{"compound": "[BOF(OH)2]²⁻ in aqueous solution", "system": "four-coordinate tetrahedral, total spin 0", "method": "B3LYP-D4/C-PCM with no outer waters", "bond distance R(B–F) [angstrom]": 1.560, "B–O(oxo) bond distance [angstrom]": 1.378, "B–OH distance [angstrom]": 1.507}